RuLaH$_5$ [Immm] by AMSET without the carriers' screening of phonons (r2SCAN's bands fitted to HSE06's, with spin-orbit coupling) → mobility with 10¹⁹ holes per cm³ at 300 K by AMSET 18 cm²/(V s), rate at which polar phonons scatter holes in the pure crystal at 300 K 93.8 per ps, share of polar phonons in the pure crystal's scattering of holes at 300 K 98 %
Sn$_2$Zr$_5$N$_3$ [R-3m] by r2SCAN+rVV10 → net magnetic moment 0.00 μB/atom
SnBa$_3$S$_4$ [R3m] by DD-RSH-CAM with spin-orbit coupling → theoretical band gap 2.43 eV
shandite-type In$_2$Ni$_3$Se$_2$, compare: mixture by PBEsol against the same mixture → energy in PBEsol above the mixture of its competing phases -76 meV per atom
CuZn2GaS4 [I-42m] by r2SCAN → electronic permittivity by r2SCAN 6.29
LiRbS [P4/nmm] by r2SCAN → density 2.92 g/cm³, energy above competing phases -29 meV/atom, cohesive energy 3.15 eV/atom
PbIn$_5$Ba$_5$ [P-6m2] by r2SCAN → formation energy -0.63 eV/atom
ZrSiAs [P4/nmm] by r2SCAN → phonon-limited resistivity at 300 K along the best direction in r2SCAN 14.46 μΩ cm, ratio of the highest to the lowest resistivity by direction in r2SCAN 5.99, phonon-limited resistivity at 77 K by Ziman's formula 2.49 μΩ cm, rise of the phonon-limited resistivity with temperature at 300 K in r2SCAN 0.38 % per K, Drude lifetime of the electrons at 300 K in r2SCAN 10.0 fs, plasma energy in r2SCAN 4.95 eV